Calculated properties

a shorted capacitor of polar (Pca21) Hf0.5Zr0.5O2 (001) between N-ended TiN(111) electrodes, 8 cation planes thick, ordered alloy, rock-salt TiN strained to fit the film, abrupt single-domain model, polarization counted from cubic fluorite, with 1 O removed for each outermost cation at its top interface, polarized toward the top interface, planes counted from the interface that the polarization points away from; r2SCAN+rVV10 (remark: not checked against measurements; an electrode reconstructed); plane-resolved DOS at E = EF in cation plane no. 1 0.00068 per eV per cation; plane-resolved DOS at E = EF in cation plane no. 2 5.2e-05 per eV per cation; plane-resolved DOS at E = EF in cation plane no. 3 4e-06 per eV per cation; plane-resolved DOS at E = EF in cation plane no. 4 7.7e-06 per eV per cation; plane-resolved DOS at E = EF in cation plane no. 5 9.6e-05 per eV per cation; plane-resolved DOS at E = EF in cation plane no. 6 0.00099 per eV per cation
MgO (Fm-3m), N on O's site next to Na on Mg's site, charge -1, spin 1/2, about C4v symmetry, nucleus: Mg with 5 O at 2.05 to 2.11 Å and 1 N at 2.10 Å, 2.1 Å from the atom with the most spin; PBEsol on HSE06 geometries; e²qQ/h for ²⁵Mg -0.13 MHz; ∫(ρ↑ − ρ↓) dV over the atom's Voronoi cell 0.046 electrons
Si-H cleavage reaction between the F⁻ anion and silicon in aqueous media (cluster model: SiH(SiH₃)₂-H), no additional explicit waters, 1 M etchant, associative pathway; ωB97M-V/SMD//B3LYP-D4 (remark: this method missed its lab check; with so few waters the separated reactants lie too high, so the etchant seems too reactive); ΔEel(separated reactants → intermediate adduct) -51.3 kJ/mol; ΔE_elec of the product complex vs. separated reactants 46.2 kJ/mol
pristine copper (111) substrate, In atom (bonded to 3 C, and to 3 Cu of the surface) of intact adsorbed (3-dimethylaminopropyl)dimethylindium, adsorbed at a surface density of 1.14 × 10¹⁴ per cm²; PBEsol ΔSCF on r2SCAN+rVV10 geometries (remark: not checked against measurements; partly dissociated, with a bond stretched by over 18%; at best metastable, as a reacted form is lower); core-level In 3d5/2 binding-energy shift (relative to In bonded to 3 C and N in gaseous InMe2(dmp), after adding the adsorbate-free surface's work function) -1.14 eV
In-Zn-O in the amorphous phase (In:Zn at. ratio 1:5), O atom (bonded to 2 In and 2 Zn; 3.00 Å from the defect) at an O vacancy holding one H (charge -1; as H on metal; the missing O was bonded to 2 In and 1 Zn; nearest metals In at 1.7 Å, Zn at 1.8 Å, In at 2.6 Å, Zn at 2.8 Å and In at 3.0 Å); LAK on r2SCAN geometries (remark: such values missed their lab check; a learned potential made the glass; it may ionize in a larger cell; metals trap two of the electrons, and in HSE06 such forms are almost never as stable as charge +1); ¹⁷O C_Q 2.14 MHz
solid Sn(C6H11S)4 (C6H11S has SMILES [S-]C1CCCCC1), P42/n phase, molecular solid, 2 formula units in each primitive cell; PBE0-D4//rev-vdW-DF2 (remark: the same calculation in rev-vdW-DF2 missed its lab check on differences between like compounds; melting and decomposition are ignored; this method overstates metal-organics' vapor pressures, on average over tenfold; a very soft mode may overstate the entropy and pressure); log10 vapour pressure (Pa) at 175 °C 3.5
gaseous Y(NMe2)3⁻, doublet, anion of: tris(dimethylamido)yttrium; ωB97X-D3(BJ); Hirshfeld charge on Y 0.22 e; Hirshfeld charge on each NMe2 ligand -0.41 e; Hirshfeld spin population on the Y atom 0.85; net Hirshfeld spin per N(CH3)2 fragment 0.05
pristine (111) facet of Au, ordered monolayer of the amine C4H11N (R-NH2 → RNH2*, R = butyl), packing density 5.49 molecules/nm², 2 per supercell; rev-vdW-DF2 (remark: this kind of calculation missed its lab check; such tilts were far too large; without the herringbone reconstruction; not every molecule is bonded to the surface); average tail tilt angle from the surface normal 14.5 °
SiON wet-etch step in which H₂PO₄⁻ cleaves the Si-N bond of the model cluster Si(OSiH₃)₃-NHSiH₃ in water, 3 added explicit waters, c(etchant) = 1 mol/L, along the associative path; ωB97M-V/C-PCM//B3LYP-D4 (remark: this method missed its lab check); Gibbs energy change ΔG for forming the prereaction complex from the separated reactants at 25 °C 30.5 kJ/mol; G_rel of the 1st TS (forming Si–O bond, 25 °C, zero at separated reactants) 39.6 kJ/mol; ΔG of the first intermediate (adduct) vs. separated reactants at 25 °C 31.2 kJ/mol; free energy at 25 °C of the second activated complex (2 hydrogen transfers) relative to the sum of the individual reactant free energies 68.0 kJ/mol; Gibbs free energy of the second intermediate (adduct) relative to the separated reactants at 25 °C 16.6 kJ/mol; free energy at 25 °C of the third activated complex (cleavage of the Si-N bond) with the separated reactants taken as zero 27.9 kJ/mol
diamond cubic Si (Fd3̄m), complex of a substitutional S atom and a substitutional Al atom (S(Si)–Al(Si)), total magnetic moment 0 μB for q = +1 and 1 μB for q = 0; HISS (remark: such values missed their lab check); lattice relaxation energy in charge state +1, starting from the relaxed structure of charge state 0 0.40 eV; Huang–Rhys factor on the q = +1 potential energy surface, starting from the q = 0 structure 13; effective vibrational energy ħΩ of the charge +1 state along the +1/0 configuration coordinate 31 meV; lattice relaxation energy in charge state 0, starting from the relaxed structure of charge state +1 0.15 eV; Huang–Rhys factor on the q = 0 potential energy surface, starting from the q = +1 structure 7.1; effective vibrational energy ħΩ of the charge 0 state along the +1/0 configuration coordinate 21 meV
gaseous Co(acac)(CO), name: (acetylacetonato)(carbonyl)cobalt; binary-encounter-Bethe (BEB) theory on Hartree-Fock orbitals with an ωB97M-V threshold (remark: not checked against measurements); total electron-impact ionization cross section at 8 eV 0.0112 Å²; total electron-impact ionization cross section at 10 eV 0.268 Å²; total electron-impact ionization cross section at 12 eV 0.756 Å²; total electron-impact ionization cross section at 15 eV 1.78 Å²; total electron-impact ionization cross section at 20 eV 4.91 Å²; total electron-impact ionization cross section at 30 eV 10.7 Å²
Ga-Zn-O in the amorphous phase (Ga:Zn at. ratio 1:1), Ga atom (with a share of the trapped electrons; neighbours O at 1.87, 1.92 and 1.93 Å; nearest metal Ga at 2.64 Å; 1.58 Å from the defect) at an O vacancy (charge 0; the missing O was bonded to 3 Ga; nearest metals Ga at 1.6 Å, Ga at 1.7 Å, Ga at 2.4 Å, Zn at 3.0 Å and Zn at 3.4 Å); DFT (r2SCAN) (remark: such values missed their lab check; a learned potential made the glass); nuclear quadrupole coupling constant C_Q of ⁷¹Ga -13.7 MHz; electric-field-gradient (EFG) asymmetry η 0.63